Relaxed structures from a DFT study of Au on B's site at the B core of the 90° Shockley partial in BAs (F-43m)

They can include metastable forms and reference structures, such as a clean host or a free molecule. Learned potentials proposed many of the starting structures, and made any amorphous part.

Carriers that the clean core traps (288 As and 288 B atoms, charge -2), relaxed in r2SCAN:
576
Lattice="16.5858 -16.6472 0.0114 18.557 16.6472 -0.0169 0 0 13.5337" pbc="T T T"
As 17.335 -14.208 0.035
B 19.244 -13.498 0.032
As 13.286 -11.45 0.021
As 19.154 -11.428 0.022
B 15.238 -10.742 0.024
B 21.068 -10.708 0.016
As 9.28 -8.691 0.016
As 15.202 -8.66 0.018
As 21.035 -8.658 0.012
B 11.254 -7.97 0.004
B 17.159 -7.968 0.018
As 17.176 -5.892 0.018
As 22.97 -5.939 0.005
B 24.91 -5.311 0.019
B 7.257 -5.173 0.012
B 13.262 -5.177 0.013
B 19.136 -5.204 0.015
As 24.923 -3.29 0.023
As 30.626 -3.191 0.018
As 7.191 -3.08 0.007
As 13.34 -3.09 0.014
As 19.213 -3.132 0.019
B 3.217 -2.43 0.032
B 15.353 -2.416 0.016
B 21.174 -2.448 0.013
As 21.331 -0.37 0.019
As 32.323 -0.371 0.028
As 15.57 -0.34 0.028
B 23.286 0.288 0.013
B 17.553 0.351 0.014
As 17.789 2.424 0.015
As 29.99 2.363 0.024
As 6.494 2.488 0.012
As 12.064 2.555 0.027
B 19.779 3.116 0.013
B 31.934 3.119 0.018
B 14 3.181 0.012
As 14.075 5.232 0.007
As 19.887 5.192 0.01
B 27.839 5.829 0
B 16.019 5.908 0.008
B 21.872 5.872 0.01
As 16.05 7.969 0.006
As 21.905 7.958 0.007
B 23.876 8.649 0.006
B 12.189 8.65 0.001
B 17.993 8.663 0.006
As 12.178 10.692 0.004
As 17.974 10.734 0.006
As 23.859 10.747 0.004
B 14.097 11.4 0
B 19.914 11.432 0.007
As 19.839 13.508 0.011
B 15.935 14.189 0.008
As 3.002 -0.339 0.08
B 30.351 0.291 0.061
B 1.011 0.353 0.055
B 6.746 0.393 0.084
B 11.604 0.572 0.302
B 9.953 0.566 0.997
As 9.329 2.542 1.53
As 10.304 -3.009 1.595
B 7.364 5.968 1.646
As 14.412 -14.219 1.721
B 16.337 -13.504 1.723
As 16.239 -11.432 1.715
As 22.042 -11.398 1.698
B 12.256 -10.79 1.711
B 18.173 -10.733 1.712
As 12.235 -8.679 1.703
As 18.136 -8.662 1.709
As 23.932 -8.65 1.679
B 8.291 -7.971 1.707
B 14.21 -7.972 1.711
B 20.075 -7.966 1.705
B 25.876 -8.005 1.694
As 25.873 -5.98 1.699
As 14.227 -5.878 1.712
As 20.088 -5.902 1.706
As 8.29 -5.844 1.698
B 27.788 -5.276 1.701
B 16.208 -5.196 1.712
B 22.034 -5.226 1.698
B 10.28 -5.128 1.653
As 22.093 -3.16 1.703
As 27.779 -3.228 1.702
As 4.245 -3.105 1.724
As 16.288 -3.116 1.717
B 24.039 -2.505 1.702
B 29.682 -2.506 1.708
B 6.201 -2.367 1.735
B 12.386 -2.354 1.688
B 18.273 -2.428 1.713
As 29.371 -0.471 1.716
As 18.447 -0.351 1.722
As 24.14 -0.411 1.705
B 20.424 0.339 1.713
B 26.143 0.252 1.696
B 33.244 0.343 1.713
B 14.692 0.365 1.733
As 26.735 2.275 1.699
As 14.898 2.442 1.706
As 20.725 2.408 1.706
As 3.644 2.453 1.716
B 28.875 2.962 1.701
B 16.86 3.128 1.708
B 22.765 3.074 1.704
B 5.52 3.194 1.695
B 11.179 3.309 1.687
As 28.827 5.101 1.696
As 16.963 5.201 1.701
As 22.853 5.162 1.7
As 11.205 5.313 1.692
B 24.859 5.819 1.698
B 13.142 5.942 1.695
B 18.926 5.893 1.701
As 24.878 7.944 1.694
As 13.157 7.981 1.693
As 18.964 7.969 1.699
B 15.088 8.666 1.696
B 20.924 8.662 1.698
As 15.068 10.723 1.696
As 20.909 10.745 1.699
B 16.992 11.426 1.697
B 22.864 11.454 1.698
As 16.917 13.494 1.698
B 18.831 14.2 1.7
As 18.625 16.292 1.71
As 12.728 -0.283 1.773
B 3.973 0.374 1.782
As 6.039 -0.267 1.877
As 9.848 -0.237 3.034
B 9.406 -2.3 3.296
B 8.351 3.279 3.253
As 8.332 5.301 3.315
As 17.335 -14.207 3.415
B 19.244 -13.493 3.415
As 13.287 -11.453 3.402
As 19.153 -11.427 3.404
B 15.239 -10.744 3.404
B 21.072 -10.721 3.396
As 9.279 -8.691 3.397
As 15.204 -8.663 3.401
As 21.038 -8.665 3.394
B 11.249 -7.959 3.389
B 17.16 -7.97 3.4
B 22.968 -7.98 3.378
As 17.178 -5.894 3.4
As 22.97 -5.94 3.386
As 11.256 -5.839 3.373
B 24.91 -5.311 3.38
B 13.25 -5.162 3.404
B 19.137 -5.204 3.398
B 7.309 -5.114 3.4
As 24.924 -3.289 3.382
As 30.629 -3.189 3.397
As 13.307 -3.065 3.414
As 19.217 -3.132 3.4
As 7.299 -2.976 3.397
B 26.827 -2.596 3.418
B 3.199 -2.434 3.409
B 15.335 -2.408 3.414
B 21.176 -2.447 3.397
As 21.337 -0.37 3.4
As 32.33 -0.369 3.4
As 2.974 -0.341 3.427
B 23.292 0.287 3.401
B 30.36 0.291 3.361
B 0.996 0.353 3.411
B 11.791 0.397 3.449
B 17.539 0.353 3.432
As 23.709 2.348 3.413
As 17.789 2.426 3.403
As 29.992 2.363 3.382
As 12.027 2.484 3.376
As 6.472 2.557 3.4
B 25.817 2.981 3.42
B 13.976 3.145 3.395
B 19.781 3.118 3.398
B 31.935 3.118 3.387
As 25.844 5.108 3.406
As 14.063 5.211 3.386
As 19.89 5.196 3.393
B 27.84 5.828 3.39
B 16.011 5.896 3.392
B 21.877 5.878 3.39
B 10.252 5.972 3.376
As 10.253 7.995 3.383
As 16.045 7.962 3.387
As 21.913 7.969 3.388
B 12.191 8.656 3.38
B 17.988 8.658 3.39
B 23.891 8.668 3.384
As 12.18 10.696 3.379
As 17.969 10.731 3.389
As 23.887 10.78 3.384
B 14.099 11.402 3.39
B 19.907 11.428 3.39
As 19.829 13.504 3.39
B 15.938 14.19 3.388
As 15.541 -0.333 3.455
As 26.592 -0.589 3.551
B 6.93 0.562 3.701
B 8.573 0.558 4.409
As 9.191 2.524 4.931
As 10.291 -3.008 5.046
As 24.29 -0.55 4.963
B 7.371 5.957 5.032
As 14.401 -14.223 5.105
B 16.331 -13.509 5.106
As 16.235 -11.435 5.099
As 22.039 -11.389 5.095
B 12.282 -10.755 5.091
B 18.171 -10.736 5.097
As 12.252 -8.66 5.082
As 18.134 -8.665 5.093
As 23.936 -8.65 5.065
B 8.29 -7.973 5.089
B 14.221 -7.962 5.09
B 20.074 -7.97 5.087
B 25.872 -7.983 5.081
As 25.87 -5.953 5.084
As 14.237 -5.875 5.089
As 20.087 -5.909 5.088
As 8.29 -5.85 5.088
B 27.806 -5.299 5.085
B 16.217 -5.194 5.092
B 22.03 -5.236 5.079
B 10.274 -5.129 5.07
As 27.793 -3.268 5.09
As 22.09 -3.183 5.081
As 4.225 -3.124 5.091
As 16.303 -3.117 5.096
B 24.03 -2.564 5.067
B 29.66 -2.496 5.082
B 6.16 -2.371 5.088
B 18.289 -2.426 5.095
B 12.337 -2.348 5.128
As 18.487 -0.351 5.107
As 29.509 -0.401 5.068
B 20.461 0.344 5.097
B 27.529 0.293 5.126
B 33.249 0.341 5.097
B 3.852 0.37 5.131
As 26.987 2.333 5.094
As 14.883 2.442 5.098
As 20.728 2.415 5.091
As 3.64 2.459 5.096
B 16.856 3.124 5.093
B 22.749 3.09 5.086
B 28.96 3.075 5.083
B 5.524 3.214 5.097
B 11.129 3.18 5.063
As 11.176 5.24 5.063
As 16.961 5.199 5.086
As 22.848 5.174 5.083
As 28.881 5.162 5.079
B 24.848 5.848 5.079
B 13.12 5.907 5.074
B 18.927 5.888 5.086
As 13.145 7.958 5.07
As 18.963 7.965 5.082
As 24.873 7.957 5.077
B 15.083 8.649 5.078
B 20.923 8.655 5.081
As 15.068 10.707 5.075
As 20.905 10.737 5.079
B 16.99 11.423 5.08
B 22.857 11.441 5.077
As 16.92 13.495 5.08
B 18.837 14.201 5.086
As 18.646 16.295 5.098
As 5.803 -0.287 5.179
B 14.576 0.373 5.159
As 12.496 -0.258 5.251
As 8.678 -0.267 6.412
B 9.136 -2.33 6.67
B 23.458 0.294 6.732
As 23.751 2.361 6.745
B 25.828 3.011 6.747
B 8.348 3.259 6.665
As 8.323 5.286 6.719
As 17.337 -14.207 6.801
B 19.246 -13.496 6.799
As 13.287 -11.45 6.788
As 19.156 -11.424 6.789
B 15.24 -10.741 6.791
B 21.071 -10.703 6.782
As 9.284 -8.686 6.782
As 15.205 -8.658 6.786
As 21.041 -8.65 6.779
B 11.257 -7.967 6.771
B 17.162 -7.966 6.785
B 22.974 -7.964 6.761
As 11.272 -5.858 6.755
As 17.182 -5.889 6.786
As 22.984 -5.919 6.769
B 24.924 -5.268 6.778
B 7.257 -5.173 6.779
B 13.264 -5.176 6.781
B 19.145 -5.2 6.782
As 24.96 -3.226 6.775
As 30.633 -3.201 6.767
As 7.191 -3.08 6.774
As 13.343 -3.088 6.783
As 19.231 -3.125 6.785
B 26.889 -2.596 6.787
B 3.217 -2.431 6.799
B 15.357 -2.414 6.786
B 21.202 -2.443 6.776
As 21.432 -0.373 6.753
As 32.331 -0.372 6.794
As 3.003 -0.338 6.847
As 15.58 -0.339 6.805
B 30.358 0.29 6.793
B 1.012 0.353 6.822
B 17.571 0.351 6.795
As 17.796 2.424 6.787
As 29.991 2.364 6.787
As 6.494 2.488 6.779
As 12.063 2.556 6.794
B 19.788 3.113 6.786
B 31.936 3.118 6.785
B 13.998 3.183 6.779
As 25.85 5.126 6.756
As 14.075 5.234 6.773
As 19.891 5.19 6.78
B 27.844 5.837 6.767
B 16.018 5.909 6.775
B 21.876 5.869 6.779
B 10.249 5.953 6.752
As 10.25 7.984 6.756
As 16.05 7.97 6.772
As 21.906 7.957 6.775
B 12.193 8.637 6.761
B 17.992 8.664 6.773
B 23.876 8.65 6.772
As 12.185 10.67 6.76
As 17.974 10.735 6.772
As 23.859 10.748 6.77
B 14.099 11.39 6.761
B 19.914 11.432 6.773
As 19.839 13.508 6.777
B 15.938 14.185 6.771
As 27.115 -0.586 6.892
B 6.746 0.393 6.851
B 11.603 0.572 7.07
B 9.951 0.566 7.764
As 9.328 2.542 8.297
As 23.932 -8.646 8.446
B 10.281 -5.126 8.419
As 10.304 -3.008 8.361
B 7.363 5.971 8.412
As 14.414 -14.219 8.488
B 16.339 -13.502 8.49
As 16.241 -11.43 8.482
As 22.042 -11.396 8.464
B 12.26 -10.787 8.478
B 18.176 -10.73 8.479
As 12.238 -8.675 8.469
As 18.14 -8.658 8.475
B 8.293 -7.967 8.474
B 14.213 -7.97 8.478
B 20.082 -7.958 8.472
B 25.871 -7.996 8.461
As 25.87 -5.966 8.466
As 14.231 -5.875 8.478
As 20.101 -5.893 8.473
As 8.291 -5.842 8.465
B 27.809 -5.339 8.469
B 16.215 -5.193 8.479
B 22.05 -5.21 8.465
As 27.81 -3.327 8.469
As 4.245 -3.105 8.491
As 16.299 -3.112 8.484
As 22.126 -3.142 8.47
B 29.694 -2.566 8.474
B 24.082 -2.483 8.469
B 6.201 -2.367 8.502
B 12.386 -2.353 8.455
B 18.292 -2.426 8.479
As 29.448 -0.535 8.48
As 18.506 -0.354 8.489
As 24.283 -0.407 8.471
As 12.728 -0.282 8.54
B 20.529 0.336 8.479
B 26.218 0.283 8.465
B 33.247 0.342 8.48
B 3.974 0.374 8.549
B 14.692 0.367 8.5
As 26.746 2.31 8.466
As 14.898 2.444 8.473
As 20.757 2.407 8.473
As 3.645 2.454 8.483
B 28.88 2.968 8.468
B 16.861 3.129 8.475
B 22.794 3.063 8.47
B 5.521 3.195 8.461
B 11.177 3.309 8.454
As 28.834 5.108 8.463
As 16.963 5.202 8.468
As 22.864 5.158 8.467
As 11.204 5.313 8.459
B 24.865 5.831 8.464
B 13.142 5.94 8.462
B 18.927 5.893 8.468
As 13.158 7.976 8.46
As 18.964 7.969 8.466
As 24.879 7.95 8.461
B 15.088 8.665 8.463
B 20.924 8.661 8.465
As 15.068 10.721 8.462
As 20.909 10.745 8.466
B 16.992 11.424 8.464
B 22.864 11.454 8.465
As 16.916 13.492 8.464
B 18.83 14.2 8.467
As 18.627 16.292 8.477
As 6.039 -0.267 8.643
As 9.847 -0.237 9.8
As 27.13 -0.584 10.032
B 8.351 3.279 10.019
B 22.975 -7.967 10.145
As 11.258 -5.836 10.139
B 9.405 -2.299 10.062
As 12.026 2.484 10.142
As 8.332 5.301 10.081
B 10.251 5.972 10.142
As 10.251 7.996 10.149
As 17.336 -14.206 10.183
B 19.245 -13.491 10.182
As 13.288 -11.452 10.169
As 19.156 -11.424 10.171
B 15.24 -10.743 10.171
B 21.075 -10.716 10.163
As 9.282 -8.686 10.164
As 15.206 -8.662 10.168
As 21.043 -8.657 10.161
B 11.251 -7.955 10.156
B 17.163 -7.968 10.167
As 17.184 -5.891 10.166
As 22.984 -5.92 10.155
B 24.925 -5.268 10.156
B 13.252 -5.16 10.17
B 19.146 -5.199 10.165
B 7.309 -5.114 10.167
As 24.961 -3.225 10.162
As 30.635 -3.2 10.181
As 13.309 -3.064 10.179
As 19.234 -3.126 10.167
As 7.298 -2.976 10.164
B 26.891 -2.595 10.15
B 3.198 -2.434 10.176
B 15.339 -2.407 10.177
B 21.204 -2.444 10.167
As 21.436 -0.374 10.2
As 32.337 -0.372 10.169
As 2.975 -0.341 10.194
As 15.55 -0.332 10.212
B 23.463 0.295 10.212
B 30.364 0.289 10.161
B 0.998 0.353 10.179
B 11.789 0.397 10.214
B 17.557 0.353 10.185
As 17.796 2.426 10.165
As 23.752 2.362 10.194
As 29.992 2.362 10.152
As 6.472 2.557 10.167
B 25.829 3.011 10.186
B 13.975 3.146 10.161
B 19.789 3.115 10.159
B 31.936 3.117 10.154
As 25.851 5.125 10.172
As 14.062 5.213 10.155
As 19.893 5.194 10.157
B 27.845 5.836 10.157
B 16.011 5.897 10.158
B 21.881 5.875 10.155
As 16.044 7.963 10.155
As 21.914 7.968 10.153
B 12.195 8.643 10.154
B 17.988 8.659 10.157
B 23.891 8.669 10.152
As 12.186 10.674 10.156
As 17.969 10.731 10.156
As 23.887 10.781 10.152
B 14.101 11.392 10.163
B 19.907 11.428 10.156
As 19.828 13.504 10.158
B 15.941 14.186 10.159
B 6.929 0.562 10.468
B 8.573 0.558 11.175
As 9.191 2.524 11.698
As 12.252 -8.66 11.849
As 23.936 -8.651 11.831
B 25.873 -7.983 11.846
B 10.274 -5.128 11.837
As 27.793 -3.269 11.849
As 10.291 -3.008 11.812
B 27.529 0.293 11.805
As 26.987 2.334 11.839
B 11.129 3.18 11.829
As 11.176 5.24 11.83
As 28.881 5.162 11.846
B 24.848 5.848 11.848
B 13.12 5.907 11.846
B 18.927 5.888 11.849
B 7.371 5.957 11.798
As 13.145 7.958 11.846
As 18.963 7.965 11.847
As 24.873 7.957 11.846
B 15.083 8.649 11.848
B 20.923 8.655 11.847
As 15.068 10.707 11.85
As 20.905 10.737 11.846
B 16.99 11.422 11.849
B 22.857 11.441 11.844
As 14.401 -14.223 11.873
B 16.331 -13.509 11.874
As 16.235 -11.435 11.866
As 22.039 -11.389 11.862
B 12.282 -10.755 11.859
B 18.171 -10.736 11.864
As 18.134 -8.665 11.859
B 8.29 -7.973 11.856
B 14.22 -7.962 11.857
B 20.074 -7.97 11.854
As 25.871 -5.953 11.85
As 14.237 -5.875 11.855
As 20.087 -5.909 11.856
As 8.29 -5.85 11.855
B 27.806 -5.299 11.854
B 16.217 -5.194 11.857
B 22.03 -5.236 11.851
As 22.088 -3.184 11.86
As 4.225 -3.124 11.858
As 16.303 -3.117 11.859
B 24.029 -2.566 11.872
B 29.66 -2.496 11.865
B 6.16 -2.371 11.855
B 18.289 -2.426 11.856
B 12.337 -2.348 11.892
As 18.486 -0.351 11.86
As 29.508 -0.401 11.883
As 5.803 -0.287 11.946
B 20.461 0.344 11.855
B 33.248 0.341 11.871
B 3.852 0.37 11.898
B 14.575 0.373 11.918
As 14.883 2.442 11.861
As 20.728 2.414 11.854
As 3.64 2.459 11.864
B 16.856 3.124 11.854
B 22.749 3.091 11.853
B 28.96 3.075 11.852
B 5.524 3.214 11.863
As 16.961 5.199 11.85
As 22.848 5.174 11.85
As 16.92 13.495 11.853
B 18.837 14.201 11.854
As 18.646 16.295 11.865
As 24.281 -0.552 11.986
As 12.495 -0.258 12.013
As 8.678 -0.267 13.179
B 9.136 -2.33 13.437
As 26.576 -0.589 13.368
B 8.348 3.259 13.431
B 22.967 -7.978 13.528
As 11.27 -5.861 13.521
B 26.825 -2.595 13.517
As 23.708 2.349 13.526
B 25.816 2.982 13.514
As 25.844 5.109 13.522
As 8.323 5.286 13.485
B 10.25 5.952 13.517
As 10.251 7.984 13.521
